Simulation summary

wurtzite aluminium nitride (P6$_{3}$mc), B$_{\mathrm{Al}}$ center, electrically neutral by r2SCAN => on-site spring constant k$_{min}$ of boron in the most compliant direction 15.5 eV/Å², on-site force constant of B along the intermediate principal axis 15.5 eV/Å², on-site spring constant k$_{max}$ of boron in the direction of greatest stiffness 17.0 eV/Å²